First-principles data

We ran SevenNet-0 (machine-learned potential) on Mn3Al3SiGe2 (Fmm2) and found that its volume per atom is 13 Å3/atom.

We ran DFT-r2SCAN on Hf5TaRu6 (No. 71) and found that its volume per atom is 17 Å3/atom.